Compound; Space group; Case; Theory; Remark; Result
gas-phase reaction NiBr2 + NH3 → NiBr(NH2) + HBr; -; -; transition-state theory on r2SCAN-D4//PBE0-D3(BJ); "not checked against measurements; the saddle lies below the separated products; the barrier from the reactants' complex may be much higher"; "log10(k′/s⁻¹), with k′ the pseudo-first-order rate constant at 100 Pa co-reactant and 200 °C -4.4; log10(k′/s⁻¹), with k′ the pseudo-first-order rate constant at 100 Pa co-reactant and 300 °C -3.0; log10(k′/s⁻¹), with k′ the pseudo-first-order rate constant at 100 Pa co-reactant and 400 °C -1.9"
ligand redistribution NbI5(g) + SiH2Cl2(g) → NbClI4(g) + SiH2ClI(g); -; -; PBE0-D3(BJ)//ωB97X-D3(BJ); not checked against measurements; ΔrH(298 K) 8.2 kJ mol⁻¹
gaseous Zn2(C6H14NO)2(Et)2 (C6H14NO has SMILES CC([O-])CCN(C)C); -; from the crystal with space group P-1, 2 formula units per primitive cell; rev-vdW-DF2; -; "dipole moment 0.00 D; lowest harmonic frequency ω_min 27 cm-1; average Zn-O bond distance 2.010 Å; average Zn-C bond distance 1.978 Å; average Zn-N bond distance 2.244 Å"
fragmentation of cyclo[C(CH2CH3)(SiI)CHCHCHCH] into ethylcyclopentadienyl and SiI (all species adsorbed) on the (011) plane of IrSi (Si termination, axes ordered b < a < c); -; -; optB88-vdW//rev-vdW-DF2; "not checked against measurements; an adsorbate has partly split"; energy change of the surface reaction, each species adsorbed on its own 0.14 eV
bare Ru(0001) versus amorphous SiO2 with 4.1 OH per nm²; -; "initial uptake of bis(2,4-dimethylpentadienyl)ruthenium after the inhibitor bis(dimethylamino)dimethylsilane (100 Pa; a layer with a one-molecule gap in each cell wherever it stays), precursor at 10 Pa"; transition-state theory on rev-vdW-DF2//r2SCAN+rVV10 (no better than guessing on published processes); "this method missed its lab check on sticking probabilities; first steps on ideal surfaces, not a film's selectivity; one patch of a glass that a learned potential made; the slab has a lower form; this approach missed its lab check on selectivity; uptake on Ru(0001) may be too high; uptake on SiO2 may be too high"; "log10 of the ratio of the uptake rate on Ru(0001) to that on SiO2 at 150 °C 14.0; log10 of the ratio of the uptake rate on Ru(0001) to that on SiO2 at 250 °C 12.3"
initially bare GaN(10-10) with 2.0 N per nm² removed and 3 Cl put in place of each; -; 0.99 nm² supercell; r2SCAN+rVV10; -; "average Bader charge on added Cl atoms coordinated to 1 Ga -0.58 e; r(Cl-Ga), average bond length for added Cl atoms bonded to 1 Ga 2.140 Å"
polar Pca2₁ ZrO2 with anion-site N at 3.12% and charge-compensating O vacancies at 1.56% of the O sites; -; Zr32O61N2 cell at zero stress, most favorable ferroelectric switching path found without constraints in 32 formula units; DFT (r2SCAN); "not checked against measurements; its saddle is one of uniform reversal"; barrier height for polarization switching 30.8 meV per formula unit
fluorinated silica glass (SiOF) at 7 at.% F (simulated as Si36F8O68); -; one Xe atom, bottleneck in one glass cell, ring composition 11 Si + 11 O, center-to-nearest-atom distance 1.55 Å in the unperturbed host, shortest contact r(Xe···F) = 2.80 Å; transition-state theory on r2SCAN+rVV10; "not checked against measurements; the glass is a bond-switching model; uncertain by an order of magnitude or more; a real film may be far more permeable"; "log10 of that cell's dilute-gas permeability in mol/(m s Pa) at 25 °C -50.6; log10 of that cell's dilute-gas permeability in mol/(m s Pa) at 200 °C -37.3; log10 of that cell's dilute-gas permeability in mol/(m s Pa) at 400 °C -30.5; log10 of that cell's dilute-gas permeability in mol/(m s Pa) at 900 °C -23.6"
oxygen vacancy in Ru(0001)/a-Al2O3/Ru(0001) stack; -; d = 2.2 Å from the electrode's outermost plane, interface 2, 2 Al + 1 Ru coordination, 10.5×10¹³ cm^-2; hybrid DFT (HSE06); "one site in one model; run without spin; not checked against measurements"; "formation energy at the metal gate Fermi level, chemical potential from O2 molecules 3.87 eV; E_scav(O), this site → interstitial in the electrode interior (negative = exothermic) 4.96 eV; ΔE_seg of O from this site to the nearer interface (negative = favourable) 0.88 eV"
amorphous InGaZnO4 generated with a cooling rate of 3 K/ps; -; "Ga atom (with a share of the trapped electrons; neighbours O at 1.88, 1.90, 1.98 and 2.01 Å; nearest metal In at 2.62 Å; 4.37 Å from the defect) at interstitial H (charge -1; as a hydroxyl; nearest metals Ga at 2.2 Å, In at 2.5 Å, Zn at 2.6 Å, Ga at 2.7 Å and Ga at 2.8 Å)"; DFT (r2SCAN); "such values missed their lab check; a learned potential made the glass; it may ionize in a larger cell; metals trap two of the electrons, and in HSE06 such forms are almost never as stable as charge +1; includes a lasting rearrangement of the glass; the sign means little, as η is near 1"; "⁷¹Ga C_Q 7.3 MHz; EFG tensor asymmetry 0.93"
Sc-doped, O-deficient Pca2_1 Hf0.5Zr0.5O2 with Sc on 6.25% of cation sites and O vacancies on 1.56% (charge-compensating) plus 1.56% (uncompensated) of the O sites; -; zero stress, one Hf15Zr15Sc2O62 special quasirandom structure (SQS); DFT-PBEsol; not checked against measurements; "lattice constant a 5.235 Å; b-axis lattice constant 5.033 Å; cell parameter c 5.058 Å"
clean Ge(100) p(2×2) with asymmetric dimers; -; etch step CH3Cl(g) → CH3 (on 1 Ge) + Cl (on 1 Ge) (CH3Cl breaking its C-Cl bond), 1.28 nm² supercell; HSE06-D3(BJ)//r2SCAN+rVV10; not checked against measurements; "activation barrier relative to the adsorbed state 0.41 eV; transition state energy with respect to the separated reactants -0.15 eV; activation barrier in the reverse direction 2.18 eV; effective activation energy Ea,eff (largest uphill climb from any state to a later one) 0.41 eV"
gaseous Si(NMe2)2(OH)⁺; -; singlet, cation of: bis(dimethylamido)(hydroxo)silicon; ωB97X-D3(BJ); -; zero point energy (ZPE) 4.998 eV
aluminum replacing nickel at a Σ9 (221)/[1-10] symmetrical tilt grain boundary in NiAl with the CsCl structure; -; GB solute coverage = 1.35 atoms nm⁻²; DFT (r2SCAN); a lower structure may exist; "minimum Al-Ni distance 2.33 Å; closest Al-Al approach 2.56 Å; change in grain boundary normal expansion with respect to the clean boundary 0.06 Å"
Ni-terminated δ-Ni2Si(100) with Sb substituted for one first-layer Ni atom; -; crystal axes b, a, c in order of increasing length; rev-vdW-DF2; -; "perpendicular height of antimony measured from the outermost atoms of the clean surface 0.63 Å; off-center displacement of Sb 0.64 Å; minimum Sb–Ni interatomic distance 2.74 Å; minimum Sb–Si interatomic distance 2.75 Å; q_Bader(Sb) 0.25 e; largest host-lattice atomic displacement u_max 0.41 Å"
homogeneous gas-phase silylation step SiH2Cl2 + SiH4 → SiH3SiHCl2 + H2; -; -; PW6B95-D3(BJ)//ωB97X-D3(BJ); not checked against measurements; ΔrH(298 K) 10.7 kJ mol⁻¹
amorphous In-Ga-Zn oxide (In:Ga:Zn = 5:1:6); -; "O atom (bonded to 4 Zn; 3.09 Å from the defect) at an O vacancy holding one H (charge +1; as H on metal; the missing O was bonded to 2 In and 2 Zn; nearest metals Zn at 2.2 Å, In at 2.2 Å, Zn at 2.6 Å, Zn at 2.6 Å and In at 2.7 Å)"; DFT (r2SCAN); "such values missed their lab check; a learned potential made the glass"; "¹⁷O quadrupolar coupling constant C_Q -2.64 MHz; EFG tensor asymmetry 0.87"
the reaction cyclo[C(CC)CCH(O)CHCHCH]* → cyclo[C(CC)CCH(O)CCHCH]* + H* on Mo(111); -; -; RPBE//rev-vdW-DF2; -; ETS − EIS, with the adsorbed reactant as initial state 1.63 eV
amorphous In-Ga-Zn-O (In:Ga:Zn = 4:1:1); -; "O atom (bonded to 3 In; 3.92 Å from the defect) at interstitial H (charge +1; as a hydroxyl; nearest metals Ga at 2.5 Å, In at 2.5 Å, In at 2.5 Å, Zn at 2.7 Å and In at 3.3 Å)"; DFT (r2SCAN); "not checked against measurements; a learned potential made the glass; without the cell's charged background, about 0.2 eV higher per unit of positive charge; with the core hole its sign may differ"; "initial-state O 1s core-level shift (CLS) from the mean O binding energy in the defect-free film -0.35 eV; change in the atom's initial-state O 1s binding energy on introducing the defect 0.05 eV"
gaseous HfCl3(thf); -; name: trichloro(tetrahydrofuran)hafnium; ωB97M-V//ωB97X-D3(BJ); not checked against measurements; adiabatic ionisation energy 5.35 eV
CoAl; Pm-3m, no. 221; free-standing (110) slab, 1.4 nm thick,, 7-atomic-layer-thick film; DFT-PBEsol; not checked against measurements; "energy per atom relative to the bulk crystal at 0 K 0.242 eV atom⁻¹; (E − E_bulk)/A at 0 K (A the nominal surface area) 2.41 J/m²"
Σ13(510)[001] STGB in bcc Nb; -; -; RPBE; the same calculation in r2SCAN missed its lab check; excess energy of the grain boundary per unit area 1.064 J/m²
Y-doped monoclinic Hf0.5Zr0.5O2 (P21/c) with Y on 6.25% of cation sites and charge-compensating vacancies on 1.56% of O sites; -; epitaxial constraint: polar phase (001), biaxial strain -3%, orientation of lowest energy for this phase, 1 SQS, Hf15Zr15Y2O63; HSE06 on r2SCAN+rVV10 geometries; not checked against measurements; relative energy (polar Pca2_1 film = 0) -35.7 meV per formula unit
bare RuAl (110) substrate; -; "C atom (bonded to H, 2 C and Ru; one of 4 alike) of intact adsorbed tricarbonyl(1,3-cyclohexadiene)ruthenium, surface coverage 1.00 nm⁻²"; r2SCAN ΔSCF on r2SCAN+rVV10 geometries; its lab check passed, but had no case like this; C 1s binding energy (referenced to the Fermi level, calibrated to one measured line) 283.80 eV